First-principles data

According to GFN1-xTB (tight binding), Al₅PAs₃Sb (Imm2, orthorhombic) has a volume of 22.2 Å³/atom.
At the DFT-r2SCAN level, Co₂TiSi₆ (P3̄m1, trigonal) shows a volume of 13.9 Å³/atom.
At the SOGGA level, Nb2PdS4 (C2/m) shows a volume of 16.6 Å³/atom.
According to DFT-r2SCAN, Zn₂SmGe₂ (I4/mmm, tetragonal) has a volume of 19.4 Å³/atom.